Simulation summary

Q: What does r2SCAN give for the Ga_Zn-N_O complex in GaInO4Zn in #10 (cations ordered, energetically most favourable configuration at each charge) (remark: not checked against measurements)?
A: The relaxation volume in charge state +1 with the Fermi level at the valence band maximum is 2.7 Å3 and the relaxation volume (charge state +1, electron reservoir at the CBM) is 5.8 Å3.